{"compound": "orthorhombic CoGe3Pd3Ti2", "space_group": "Amm2", "method": "optB88-vdW", "remark": "doubtful: it includes the strain energy of another functional's geometry", "formation energy [eV/atom]": -0.41}
{"compound": "tetragonal ordered MnCo2Si0.5Ge0.5", "space_group": "P4/mmm", "method": "DFT-r2SCAN", "formation energy [eV/atom]": -0.40}
{"compound": "Al5B2P5As2", "space_group": "Imm2", "method": "DFT-PBEsol", "formation energy [eV/atom]": -0.27}
{"compound": "LaIrGa2", "space_group": "Cmcm", "method": "DFT-PBEsol", "formation energy [eV/atom]": -0.71}
{"compound": "tetragonal AgBa2O6Sb", "space_group": "I4/m", "method": "SevenNet-0+D3(BJ) (machine-learned potential)", "formation energy [eV/atom]": -1.81}
{"compound": "tetragonal NiPt2Ti", "space_group": "I4/mmm", "method": "DFT-r2SCAN", "formation energy [eV/atom]": -0.80}
{"compound": "FePtNi14", "space_group": "Amm2", "method": "DFT-HSE06", "remark": "doubtful: it includes the strain energy of another functional's geometry", "formation energy [eV/atom]": -0.16}
{"compound": "trigonal AcAgO6S", "space_group": "P312", "method": "DFT-r2SCAN", "formation energy [eV/atom]": -1.46}